Calculated properties

[HSE06 hybrid DFT] antiperovskite Mn₃InN: formation energy = -0.17 eV per atom
[LAK] NiAl₄Ge (space group #123): volume = 17.0 Å³ per atom
[rVV10] GePTe₃ (space group #148), +1.5% (0001) biaxial strain: volume = 31.3 Å³ per atom
[r2SCAN meta-GGA] ZrNi2P2 (space group P-3m1): resistivity at 300 K = 19.2 μΩ cm
[r2SCAN meta-GGA] PdPtAuCu2 (space group Cm), at 5 GPa: lowest optical phonon at the zone centre (negative if imaginary) = 100.3 cm⁻¹
[rVV10] La₂YF₃At₆ (space group #8): hole mass (harmonic mean over directions) = 0.479 m_e, shear modulus (Hill average) = 13.60 GPa, Young's modulus (Hill average) = 35.43 GPa, highest zone-centre vibration of the computed cell = 258.9 cm⁻¹, energy of mixing from LaFAt2 and YFAt2 in the R3m structure = 3.590 meV/atom, Poisson's ratio (Hill average) = 0.303
[DFT (PBEsol)] YZrAg₄ (space group #65): bulk modulus = 108 GPa
[rVV10] CaPbCl2I2 (space group P-1): hole mass (harmonic mean over directions) = 1.391 m_e, shear modulus (Hill average) = 4.49 GPa, Young's modulus (Hill average) = 12.30 GPa, Poisson's ratio (Hill average) = 0.369, longitudinal speed of sound in a polycrystal = 2.212 km/s